First-principles data

CaF2-type PtAl2 was studied in r²SCANh, where its net magnetization equals 0.0 μ_B/atom.
Within DFT (r2SCAN), rhombohedral Nb5W2 (#166) is found to have a net magnetization of 0.0 μ_B/atom.
Within DFT (r2SCAN), calcium-ferrite-type CaGa2O4 (Pnma) is found to have a net magnetization of 0.0 μ_B/atom.
Within OFR2, rhombohedral Zr4CN3 (#166) is found to have a net magnetization of 0.0 μ_B/atom.
orthorhombic Ti3HSiO (#63) was studied in DFT (r2SCAN), where its net magnetization equals 0.0 μ_B/atom.
Within r²SCAN+rVV10, orthorhombic La2Sc2O5 (#74) is found to have a net magnetization of 0.0 μ_B/atom.
Dy3Ag3Bi4 (I-43d) was studied in DFT (r2SCAN) (remark: 4f moments left out), where its net magnetization equals 0.0 μ_B/atom.
rhombohedral La3ScO6 (#148) was studied in DFT (r2SCAN), where its net magnetization equals 0.0 μ_B/atom.
Cd3Ga2Te6 (C2) was studied in r²SCAN+rVV10, where its net magnetization equals 0.0 μ_B/atom.
Within r²SCAN+rVV10, triclinic CuZn3AlS5 (#1) is found to have a net magnetization of 0.0 μ_B/atom.
orthorhombic CuGaTeS (#24) was studied in DFT (r2SCAN), where its net magnetization equals 0.0 μ_B/atom.
tetragonal HoCoGa3Ge (#107) was studied in r²SCAN+rVV10 (remark: 4f moments left out), where its net magnetization equals 0.0 μ_B/atom.
tetragonal Ti7AgAl24 (#123) was studied in DFT (r2SCAN), where its net magnetization equals 0.0 μ_B/atom.
Within DFT (r2SCAN), Zr4CdC3 (P63/mmc) is found to have a net magnetization of 0.0 μ_B/atom.
monoclinic AcSc11Al12N24 (#6) was studied in DFT (r2SCAN), where its net magnetization equals 0.0 μ_B/atom.
Ni2PtGa (P4/mmm) was studied in DFT (r2SCAN), where its net magnetization equals 0.2 μ_B/atom.
luzonite-type In3GaAs4 (P-43m) was studied in r²SCANh, where its net magnetization equals 0.0 μ_B/atom.
Within hybrid DFT (HSE06), trigonal BaCoO2 (#152) is found to have a net magnetization of 0.0 μ_B/atom.
Within DFT (r2SCAN), alpha-quartz SiO2 is found to have a net magnetization of 0.0 μ_B/atom.
Within DFT (r2SCAN), DyMo6Se8 (R-3) (remark: 4f moments left out) is found to have a net magnetization of 0.0 μ_B/atom.
Within DFT (r2SCAN), trigonal Ba8Bi15NbO48 (#149) is found to have a net magnetization of 0.0 μ_B/atom.
Within DFT (r2SCAN), Cu8NiGa7O16 (P1) is found to have a net magnetization of 0.1 μ_B/atom.
Within r²SCAN+rVV10, monoclinic Bi24MoSb7Te48 (#8) (remark: the magnetic order is undecided) is found to have a net magnetization of 0.0 μ_B/atom.
orthorhombic WRh2 (#62) was studied in DFT (r2SCAN), where its net magnetization equals 0.0 μ_B/atom.